{"compound": "the reaction SiH2I2* → SiHI2* + H* on Si/Ti-terminated Ti5Si3(0001)", "method": "harmonic transition-state theory on rev-vdW-DF2", "remark": "this method missed its lab check on barriers; the program warned about an electronic state; an adsorbate has partly split; the barrier may be too low, as DFT didn't follow the whole path; it probably has a faster way to split", "200 °C forward rate constant, log10(k/s⁻¹)": 8.8, "300 °C forward rate constant, log10(k/s⁻¹)": 9.6, "400 °C forward rate constant, log10(k/s⁻¹)": 10.1}
{"compound": "zinc-blende CdTe", "space_group": "F-43m", "system": "interstitial Cu", "method": "DD-RSH-CAM", "remark": "a lower state may be missing; this method missed its lab check", "upper limit of the stable charge-state range [e]": 1, "minimum stable charge q_min [e]": 0.00}
{"compound": "wurtzite ZnO", "space_group": "P63mc", "system": "Pd on Zn's site, charge +1, spin 3/2, about C3v symmetry, nucleus: O with 3 Zn at 2.01 Å and 1 Pd at 2.06 Å, 2.06 Å from the atom with the most spin", "method": "HSE06", "p contribution to the site's PAW-sphere spin magnetisation [electrons]": 0.239}
{"compound": "gas-phase dissociation NiCl2(tmeda) → NiCl(tmeda) + Cl", "system": "tmeda: tetramethylethylenediamine", "method": "r²SCAN-D4//ωB97X-D3(BJ)", "remark": "not checked against measurements", "bond cleavage energy at 0 K [eV]": 3.81}
{"compound": "GeSe in the amorphous state", "system": "reaction Ge-Ge + HF → Ge-F + H-Ge of one molecule with one Ge-Ge bond, attack on Ge bonded to 2 Se and 2 Ge at one representative 2.53 Å bond, displacing Ge bonded to 2 Se and 2 Ge at 95°, 108° and 139° to the breaking bond", "method": "r²SCAN+rVV10", "remark": "a learned potential made the glass", "ZPVE contribution to the reactant-complex energy (w.r.t. the infinitely separated molecule and glass) [eV]": 0.04, "transition-state ΔZPE with respect to the free molecule and the bare glass [eV]": -0.10}
{"compound": "gaseous ScCl2(NiPr2)", "system": "name: dichloro(diisopropylamido)scandium", "method": "ωB97X-D3(BJ)", "zero-point energy [eV]": 5.376}
{"compound": "GaP", "space_group": "F-43m", "system": "recoiling Ga atom, bonded to 4 P, 144-atom cell at 0 K, kicked along [-1 0.15 0.55], 46° from pointing at a bonded neighbour, on a line that passes 1.1 Å from the P atom 4.4 Å ahead, one trajectory after a recoil of 27.1 eV", "method": "r²SCAN molecular dynamics", "primary knock-on atom (PKA) kinetic energy Ek at a simulation time of 5.22 fs [eV]": 26.11, "primary knock-on atom (PKA) kinetic energy Ek at a simulation time of 7.88 fs [eV]": 24.98, "primary knock-on atom (PKA) kinetic energy Ek at a simulation time of 11.99 fs [eV]": 22.95, "primary knock-on atom (PKA) kinetic energy Ek at a simulation time of 17.75 fs [eV]": 20.86, "primary knock-on atom (PKA) kinetic energy Ek at a simulation time of 26.87 fs [eV]": 18.01, "primary knock-on atom (PKA) kinetic energy Ek at a simulation time of 39.2 fs [eV]": 9.19}
{"compound": "4H-silicon carbide", "system": "substitutional Cl impurity at the C site neighboring a substitutional vanadium impurity at the Si site, 4H polytype, charge +2, spin 1, on the quasi-cubic site of C and the quasi-cubic site of Si, about C3v symmetry, nucleus: C with 4 Si at 1.87 to 1.89 Å, 4.02 Å from the atom with the most spin, mean of 6 alike", "method": "DD-PBE0 on HSE06 geometries", "isotropic ¹³C hyperfine coupling constant [MHz]": 3.48, "anisotropic ¹³C HFC A_aniso (A∥ = A_iso + 2A_aniso) [MHz]": 0.54, "spin density integrated over the atom's Voronoi cell [electrons]": 0.007}
{"compound": "gas-phase protolysis Si(CH3)3(N(CH3)2) + CH3C(O)OH → Si(CH3)2(N(CH3)2)(OC(CH3)(O)) + CH4", "method": "ωB97M-V//ωB97X-D3(BJ)", "Eckart transmission coefficient for the highest-energy transition state at 100 °C": 2.7, "Eckart transmission coefficient for the highest-energy transition state at 200 °C": 1.8, "Eckart transmission coefficient for the highest-energy transition state at 300 °C": 1.5, "Eckart transmission coefficient for the highest-energy transition state at 400 °C": 1.3}
{"compound": "Rh(acac)(CO)2* → Rh(acac)(CO)* + CO* on Rh(211) with 7.9 O per nm² preadsorbed", "system": "1.78 nm² cell, acac: acetylacetonate", "method": "rev-vdW-DF2", "remark": "this method missed its lab check on clean surfaces' barriers; it binds differently on the clean surface", "ETS(covered) − ETS(clean), both relative to the gas phase [eV]": 3.31}
{"compound": "Sc diffusion along the (10-12)[1-210] symmetric tilt grain boundary in hcp Ru", "method": "r2SCAN", "remark": "this method missed its lab check", "diffusion activation energy along [1-210], including any defect formation [eV]": 3.64, "diffusion activation energy along [10-1-1], including any defect formation [eV]": 4.46, "minimum activation energy over directions, referenced to bulk diffusion [eV]": -1.17, "Ea,gb(min) − Ea,bulk + ΔE_seg [eV]": -2.02}
{"compound": "monoclinic hafnia", "system": "substitutional Al impurity at the Hf site neighboring a substitutional In impurity at the Hf site (AlHf–InHf), charge -1, spin 1/2, about C1 symmetry, nucleus: Hf with 7 O at 2.07 to 2.21 Å, 3.13 Å from the atom with the most spin", "method": "DD-PBE0 on HSE06 geometries", "remark": "this charge is never the stable one", "spin density integrated over the atom's Voronoi cell [electrons]": -0.004}
{"compound": "amorphous In-Ga-Zn-O (In:Ga:Zn = 3:1:1)", "system": "O atom (bonded to 4 In; 2.53 Å from the defect) at an O vacancy with one H 3.4 Å away (charge -1; as H on metal; the missing O was bonded to 2 In, 1 Ga and 1 Zn; the metals nearest to the vacant site are In at 1.9 Å, In at 1.9 Å, In at 2.5 Å, Zn at 2.5 Å and Ga at 3.3 Å)", "method": "HSE06 on r²SCAN geometries", "remark": "such values missed their lab check; a learned potential made the glass; metals trap two of the electrons, and in HSE06 such forms are almost never as stable as charge +1", "¹⁷O quadrupolar coupling constant C_Q [MHz]": -3.87}
{"compound": "bixbyite In2O3", "space_group": "Ia-3", "system": "Te on O's site, net spin 1 μB at charge +5 and 0 μB at charge +4", "method": "HSE06", "remark": "one charge is never the lowest (negative U); it has rearranged away from the named sites; an unsure charge correction; the host also self-traps holes; such energies were too low in their lab check", "vertical valence-band-to-defect transition energy, initial charge +5 [eV]": 1.50}
{"compound": "amorphous In-Ga-O with In:Ga = 1:2", "system": "O atom (bonded to 3 In; 3.11 Å from the defect) at an O vacancy (charge 0; the missing O was bonded to 1 In and 2 Ga; nearest metals Ga at 1.5 Å, In at 1.9 Å, Ga at 2.4 Å, In at 3.2 Å and Ga at 3.6 Å)", "method": "HSE06 on r²SCAN geometries", "remark": "such values missed their lab check; a learned potential made the glass", "¹⁷O quadrupolar coupling constant C_Q [MHz]": 4.32}
{"compound": "AuAl", "space_group": "P21/m, no. 11", "system": "reconfigured defect derived from N substituting for Au, initial site Au(2e), nearest-neighbor distance to Al 2.59 Å, β = 92°", "method": "r²SCAN + defect scattering theory", "remark": "not checked against measurements; a host atom left its site as it relaxed", "average residual resistivity per at.% over crystal directions, dilute limit [μΩ cm per at.%]": 28.9, "dilute-limit defect resistivity per at.% for current along a [μΩ cm per at.%]": 39.2, "dilute-limit defect resistivity per at.% for current along b [μΩ cm per at.%]": 29.2, "Δρ0,c per at.% in the dilute limit [μΩ cm per at.%]": 18.2}
{"compound": "aluminum nitride", "system": "substitutional C impurity at the N site neighboring a substitutional Ge impurity at the Al site (CN–GeAl), charge +1, spin 1/2, about Cs symmetry, nucleus: N with 4 Al at 1.86 to 1.91 Å, 3.15 Å from the atom with the most spin, mean of 2 alike", "method": "HSE06", "¹⁴N Fermi contact hyperfine constant [MHz]": 2.07, "dipolar hyperfine coupling T of ¹⁴N (A∥ = A_iso + 2T) [MHz]": 1.57, "spin density integrated over the atom's Voronoi cell [electrons]": 0.026, "s-projected spin magnetization within the atom's PAW sphere [electrons]": 0.001, "p contribution to the site's PAW-sphere spin magnetisation [electrons]": 0.019}
{"compound": "amorphous In-Ga-Zn-O (In:Ga:Zn = 2:1:3)", "system": "Ga atom (neighbours O at 1.82, 1.82, 1.87 and 1.91 Å; nearest metal Ga at 2.89 Å; 2.25 Å from the defect) at interstitial H (charge +1; as a hydroxyl; nearest metals Ga at 2.2 Å, Zn at 2.4 Å, Zn at 2.6 Å, Ga at 2.9 Å and In at 2.9 Å)", "method": "r2SCAN", "remark": "not checked against measurements; a learned potential made the glass; without the cell's charged background, about 0.2 eV higher per unit of positive charge; with the core hole its sign may differ", "initial-state chemical shift of the Ga 1s binding energy from its mean in the defect-free film [eV]": 0.31, "initial-state Ga 1s core-level binding energy shift relative to the same atom in the defect-free structure [eV]": 0.44}
{"compound": "OH⁻ attack on a Si(OH)F2-OSiH3 cluster representing SiO2 with Si–O bond rupture in aqueous medium", "system": "1 M etchant, 4 more waters treated explicitly, associative channel", "method": "DLPNO-CCSD(T)/CBS//B3LYP-D4 plus ωB97M-V/SMD solvation", "remark": "this method missed its lab check; in ωB97M-V/SMD it lies below a neighboring minimum, so is no barrier from that side", "Gibbs free energy of TS2 (2 H transfers) relative to the separated reactants at 25 °C [kJ/mol]": 20.7}
{"compound": "amorphous In-Zn-O with In:Zn = 1:3", "system": "O atom (bonded to 1 In and 3 Zn at 1.98 to 2.20 Å) (the higher in coupling of 2 such), defect-free, melt-quenched sample 7", "method": "LAK on r²SCAN geometries", "remark": "such values missed their lab check; a learned potential made the glass", "¹⁷O quadrupolar coupling constant C_Q [MHz]": 3.36}
{"compound": "bare Cu(100) surface", "system": "ordered monolayer of the carboxylic acid C12H22O2 (R-COOH → RCOO* + ½ H2, R = undec-10-enyl)", "method": "BEEF-vdW on rev-vdW-DF2 geometries", "remark": "this kind of calculation missed its lab check", "grafting density giving the lowest per-molecule energy (of 3.94, 4.51 and 5.26) [molecules/nm²]": 4.51}
{"compound": "the gas-phase dissociation Ti(OMe)4(AsH3)⁺ (in loosely held pieces) → Ti(OMe)3(AsH3)⁺ + OCH3", "method": "ωB97M-V//ωB97X-D3(BJ)", "remark": "not checked against measurements", "dissociation energy (T = 0 K) [eV]": 2.14}
{"compound": "β-gallium(III) oxide", "space_group": "C2/m", "system": "substitutional Na impurity at the Ga site (NaGa), 6-coordinate Ga site, mean Ga–O bond length 2.00 Å, spin-only moments 1 μB (charge +1) and 0 μB (charge 0)", "method": "HISS", "remark": "such values missed their lab check", "vertical optical emission energy, conduction band to defect, charge +1 before capture [eV]": 2.33, "vertical defect-to-conduction-band transition energy, initial charge 0 [eV]": 5.20}
{"compound": "bare rutile SnO2(110)", "system": "ordered monolayer of the amine C12H27N (R-NH2 → RNH2*, R = dodecyl)", "method": "BEEF-vdW on rev-vdW-DF2 geometries", "remark": "not checked against measurements; sensitive to the slab's thickness; a small difference, which magnifies errors; at one density or more, not every molecule is bonded to the surface", "grafting energy per additional molecule between grafting densities of 3.11 and 4.66 nm⁻² (negative = favourable) [eV]": -1.0}